First-principles data

Crystal, System, Method, Remark, Energy referenced to the wurtzite polymorph [meV per formula unit]
rs-GaN with 8.33 cation% Ca and 8.33 cation% Ti, "fully relaxed, single Ga40Ca4Ti4N48 SQS", DFT (LDA), the same calculation in r2SCAN+rVV10 missed its lab check, 583.2
"(Mg, O)-codoped rock-salt GaN with 8.33% of the cations replaced by Mg and 8.33% of the anions by O", "fully relaxed, single Ga44Mg4N44O4 SQS", DFT (LDA), the same calculation in r2SCAN+rVV10 missed its lab check, 724.2
"Y-substituted Ga0.75Sc0.25N in the zinc blende structure, with an Y cation site fraction of 16.7%", "fully relaxed, single Ga28Sc12Y8N48 SQS", DFT-PBEsol, not checked against measurements, 72.5
layered hexagonal (held flat) AlN with Ca on 12.5% of the cation sites and Zr on 12.5% of the cation sites, "stress-free, one quasi-random Al36Ca6Zr6N48 cell", DFT-r2SCAN, not checked against measurements, 178.8
"In-substituted AlN in the zinc blende structure, with an In cation site fraction of 25%", "fully relaxed, single Al36In12N48 SQS", DFT-PBEsol, not checked against measurements, -17.9
rock salt GaN with Mg on 8.33% of the cation sites and Hf on 8.33% of the cation sites, "stress-free, one quasi-random Ga40Mg4Hf4N48 cell", r²SCAN+rVV10, this method missed its lab check, 622.6
"(Zn, O)-codoped rock-salt AlN with 2.08% of the cations replaced by Zn and 2.08% of the anions by O", "fully relaxed, single Al47ZnN47O SQS", DFT (LDA), the same calculation in r2SCAN+rVV10 missed its lab check, 205.6
rock salt AlN with compensating vacancies on 4.17% of the cation sites and compensating vacancies on 4.17% of the N sites, "stress-free, Al46N46 cell", r²SCAN+rVV10, this method missed its lab check, 237.4
"(Be, O)-codoped rock-salt Al0.67Sc0.33N with 8.33% of the cations replaced by Be and 8.33% of the anions by O", "fully relaxed, single Al28Sc16Be4N44O4 SQS", HSE06 on r²SCAN+rVV10 geometries, the same calculation in r2SCAN+rVV10 missed its lab check, 120.2
B3-type Al0.75Sc0.25N:Si with cation-site occupancies of 18.8% Si and 6.25% compensating vacancies, "fully relaxed, single Al24Sc12Si9N48 SQS", DFT-PBEsol, not checked against measurements, 63.8
B3-type GaN with cation-site occupancies of 25% Mg and 12.5% Ta, "fully relaxed, single Ga30Mg12Ta6N48 SQS", DFT-r2SCAN, not checked against measurements, 62.0
rock-salt GaN doped with 33.3 at.% Sc (cation basis), "fully relaxed, single Ga32Sc16N48 SQS", DFT-r2SCAN, the same calculation in r2SCAN+rVV10 missed its lab check, 382.1